Q: What does r2SCAN on HSE06 geometries give for Ga on Al's site next to a vacancy of O in theta-Al2O3 (C2/m) (charge +1, spin 1/2, on the Al site with 4 O at a mean 1.77 Å and the O site with 3 Al at a mean 1.83 Å, about Cs symmetry, nucleus: O with 1 Ga at 1.87 Å and 3 Al at 1.92 to 1.97 Å, 1.87 Å from the atom with the most spin) (remark: this charge is never the stable one; in a test radical the isotropic part was over 25% off the all-electron value)?
A: The isotropic ¹⁷O hyperfine coupling a is -21.6 MHz and the axial ¹⁷O hyperfine coupling b (A∥ = a + 2b) is -6.43 MHz.

Q: What does DD-PBE0 on HSE06 geometries give for a pair made of a lanthanum atom occupying a zirconium lattice site and a scandium atom occupying a zirconium lattice site (La_Zr–Sc_Zr) in monoclinic ZrO₂ (P2₁/c, No. 14) (charge -1, spin 1/2, about C1 symmetry, nucleus: O with 3 Zr at 2.05 to 2.15 Å, 4.91 Å from the atom with the most spin) (remark: this charge is never the stable one)?
A: The isotropic ¹⁷O hyperfine coupling a is -2.80 MHz, the axial ¹⁷O hyperfine coupling b (A∥ = a + 2b) is -2.82 MHz, the quadrupole coupling eQVzz/h of ¹⁷O is -0.54 MHz and the net spin on the atom (in its Voronoi cell) is 0.016 electrons.

Task: estimate the HSE06 result for Mn on Hf's site in HfZrO4 (Pc) (polar orthorhombic phase, Hf and Zr in alternate (001) planes, charge 0, spin 3/2, about C1 symmetry, nucleus: O with 1 Mn at 1.92 Å, 1 Hf at 2.23 Å and 1 Zr at 2.24 Å, 1.92 Å from the atom with the most spin).
Answer: isotropic ¹⁷O hyperfine coupling a 0.90 MHz, axial ¹⁷O hyperfine coupling b (A∥ = a + 2b) 5.24 MHz, quadrupole coupling eQVzz/h of ¹⁷O -5.51 MHz, field-gradient asymmetry η 0.52, net spin on the atom (in its Voronoi cell) -0.004 electrons and net s spin on the atom (in its PAW sphere) -0.001 electrons

Task: estimate the r2SCAN on HSE06 geometries result for a pair made of an indium atom occupying a hafnium lattice site and a lutetium atom occupying a hafnium lattice site (In_Hf–Lu_Hf) in monoclinic HfO₂ (charge -1, spin 1/2, about C1 symmetry, nucleus: O with 1 Hf at 2.10 Å, 1 Lu at 2.23 Å and 1 In at 2.28 Å, with the most spin) (remark: this charge is never the stable one; in a test radical the isotropic part was over 25% off the all-electron value).
Answer: isotropic ¹⁷O hyperfine coupling a -82.9 MHz and axial ¹⁷O hyperfine coupling b (A∥ = a + 2b) -107 MHz

Task: estimate the HSE06 result for Bi on Ti's site in anatase TiO2 (I41/amd) (charge 0, spin 1/2, about D2d symmetry, nucleus: O with 2 Ti at 1.89 to 1.96 Å and 1 Bi at 2.11 Å, 2.11 Å from the atom with the most spin, mean of 4 alike) (remark: this charge is never the stable one).
Answer: isotropic ¹⁷O hyperfine coupling a -61.1 MHz, axial ¹⁷O hyperfine coupling b (A∥ = a + 2b) -13.3 MHz, quadrupole coupling eQVzz/h of ¹⁷O -3.50 MHz, field-gradient asymmetry η 0.34, net spin on the atom (in its Voronoi cell) 0.081 electrons and net s spin on the atom (in its PAW sphere) 0.007 electrons

Q: What does r2SCAN on HSE06 geometries give for a pair made of a gallium atom occupying a silicon lattice site and sodium in an interstitial position (Ga_Si–Naᵢ) in quartz (SiO₂) (P3₂21, No. 154) (charge +1, spin 1/2, about C1 symmetry, nucleus: O with 2 Si at 1.60 to 1.63 Å, 2.54 Å from the atom with the most spin) (remark: HSE06, which gave the structure, may spread the hole too far; in a test radical the isotropic part was over 25% off the all-electron value)?
A: The isotropic ¹⁷O hyperfine coupling a is -15.9 MHz and the axial ¹⁷O hyperfine coupling b (A∥ = a + 2b) is -15.6 MHz.

Q: What does r2SCAN on HSE06 geometries give for a pair made of a nitrogen atom occupying an oxygen lattice site and a vacancy on the lanthanum sublattice (N_O–V_La) in hexagonal La₂O₃ (P-3m1, No. 164) (charge -3, spin 1/2, on the O site with 6 La at a mean 2.73 Å, about C1 symmetry, nucleus: O with 4 La at 2.36 to 2.40 Å, 3.0 Å from the atom with the most spin) (remark: in a test radical the isotropic part was over 25% off the all-electron value)?
A: The isotropic ¹⁷O hyperfine coupling a is -0.27 MHz and the axial ¹⁷O hyperfine coupling b (A∥ = a + 2b) is -0.95 MHz.

Q: What does DD-PBE0 on HSE06 geometries give for Sb on Ga's site in beta-Ga2O3 (C2/m) (charge +1, spin 1/2, on the Ga site with 6 O at a mean 2.00 Å, about Cs symmetry, nucleus: O with 2 Ga at 1.85 Å and 1 Sb at 2.07 Å, 2.07 Å from the atom with the most spin) (remark: this charge is never the stable one)?
A: The isotropic ¹⁷O hyperfine coupling a is -161 MHz, the axial ¹⁷O hyperfine coupling b (A∥ = a + 2b) is -14.3 MHz, the quadrupole coupling eQVzz/h of ¹⁷O is 6.81 MHz and the net spin on the atom (in its Voronoi cell) is 0.099 electrons.

Q: What does HSE06 give for a pair made of a fluorine atom occupying an oxygen lattice site and an yttrium atom occupying a germanium lattice site (F_O–Y_Ge) in quartz-type GeO₂ (charge -1, spin 1/2, about C1 symmetry, nucleus: O with 1 Ge at 1.69 Å and 1 Y at 2.09 Å, 3.38 Å from the atom with the most spin) (remark: this charge is never the stable one)?
A: The isotropic ¹⁷O hyperfine coupling a is -16.3 MHz, the axial ¹⁷O hyperfine coupling b (A∥ = a + 2b) is -1.25 MHz, the quadrupole coupling eQVzz/h of ¹⁷O is -6.45 MHz, the field-gradient asymmetry η is 0.08, the net spin on the atom (in its Voronoi cell) is 0.023 electrons and the net s spin on the atom (in its PAW sphere) is 0.002 electrons.

Q: What does HSE06 give for a pair made of a nitrogen atom occupying an oxygen lattice site and a nitrogen atom occupying an oxygen lattice site (N_O–N_O) in cubic Y₂O₃ (charge +1, spin 1/2, about C2 symmetry, nucleus: O with 4 Y at 2.23 to 2.35 Å, 3.52 Å from the atom with the most spin, mean of 2 alike)?
A: The isotropic ¹⁷O hyperfine coupling a is -0.27 MHz, the axial ¹⁷O hyperfine coupling b (A∥ = a + 2b) is -0.26 MHz, the quadrupole coupling eQVzz/h of ¹⁷O is 0.78 MHz, the field-gradient asymmetry η is 0.21, the net spin on the atom (in its Voronoi cell) is 0.002 electrons and the net p spin on the atom (in its PAW sphere) is 0.001 electrons.

Q: What does PBEsol on HSE06 geometries give for an iridium atom occupying a titanium lattice site (Ir_Ti) in tetragonal SrTiO₃ (charge +1, spin 1, about C1 symmetry, nucleus: O with 1 Ir at 1.89 Å, 1 Ti at 2.11 Å and 3 Sr at 2.68 to 2.79 Å, 1.89 Å from the atom with the most spin) (remark: some of the distortion may be the host's own)?
A: The isotropic ¹⁷O hyperfine coupling a is -3.42 MHz, the axial ¹⁷O hyperfine coupling b (A∥ = a + 2b) is 10.0 MHz, the quadrupole coupling eQVzz/h of ¹⁷O is -3.57 MHz and the net spin on the atom (in its Voronoi cell) is 0.266 electrons.

Task: estimate the DD-PBE0 on HSE06 geometries result for a pair made of a hafnium atom occupying an indium lattice site and a magnesium atom occupying an indium lattice site (Hf_In–Mg_In) in cubic In₂O₃ (charge +1, spin 1/2, on the In site with 6 O at a mean 2.18 Å and the In site with 6 O at a mean 2.19 Å, about C1 symmetry, nucleus: O with 4 In at 2.13 to 2.32 Å, 2.66 Å from the atom with the most spin).
Answer: isotropic ¹⁷O hyperfine coupling a -15.9 MHz, axial ¹⁷O hyperfine coupling b (A∥ = a + 2b) -20.9 MHz, quadrupole coupling eQVzz/h of ¹⁷O -1.83 MHz and net spin on the atom (in its Voronoi cell) 0.120 electrons

Task: estimate the DD-PBE0 on HSE06 geometries result for an yttrium atom occupying a zirconium lattice site (Y_Zr) in zircon (ZrSiO₄) (charge +1, spin 1, about C1 symmetry, nucleus: O with 1 Si at 1.67 Å, 1 Zr at 2.20 Å and 1 Y at 2.61 Å, with the most spin).
Answer: isotropic ¹⁷O hyperfine coupling a -26.3 MHz, axial ¹⁷O hyperfine coupling b (A∥ = a + 2b) -46.6 MHz, quadrupole coupling eQVzz/h of ¹⁷O -10.1 MHz and net spin on the atom (in its Voronoi cell) 0.591 electrons

Q: What does r2SCAN on HSE06 geometries give for a pair made of a fluorine atom occupying an oxygen lattice site and a fluorine atom occupying an oxygen lattice site (F_O–F_O) in periclase (MgO) (charge +1, spin 1/2, about D2h symmetry, nucleus: O with 6 Mg at 2.10 Å, 4.77 Å from the atom with the most spin, mean of 2 alike) (remark: this charge is never the stable one; in a test radical the isotropic part was over 25% off the all-electron value)?
A: The isotropic ¹⁷O hyperfine coupling a is -14.7 MHz and the axial ¹⁷O hyperfine coupling b (A∥ = a + 2b) is -0.30 MHz.

Q: What does r2SCAN on HSE06 geometries give for a pair made of a nitrogen atom occupying an oxygen lattice site and a nitrogen atom occupying an oxygen lattice site (N_O–N_O) in indium gallium zinc oxide (InGaZnO₄) (P2/m, No. 10) (Ga and Zn ordered in rows, charge +1, spin 1/2, on the O site with 2 Ga and 2 Zn at a mean 1.99 Å and the O site with 2 Ga and 2 Zn at a mean 1.99 Å, about C2h symmetry, nucleus: O with 2 Ga at 1.87 to 1.93 Å and 2 Zn at 1.98 to 2.25 Å, 2.83 Å from the atom with the most spin, mean of 4 alike) (remark: in a test radical the isotropic part was over 25% off the all-electron value)?
A: The isotropic ¹⁷O hyperfine coupling a is 1.60 MHz and the axial ¹⁷O hyperfine coupling b (A∥ = a + 2b) is -1.89 MHz.

Task: estimate the DD-PBE0 on HSE06 geometries result for an osmium atom occupying a zinc lattice site (Os_Zn) in wurtzite ZnO (charge +3, spin 1/2, about Cs symmetry, nucleus: O with 1 Os at 2.02 Å and 3 Zn at 2.06 to 2.08 Å, 2.02 Å from the atom with the most spin).
Answer: isotropic ¹⁷O hyperfine coupling a -3.94 MHz, axial ¹⁷O hyperfine coupling b (A∥ = a + 2b) -9.61 MHz, quadrupole coupling eQVzz/h of ¹⁷O -3.92 MHz and net spin on the atom (in its Voronoi cell) 0.055 electrons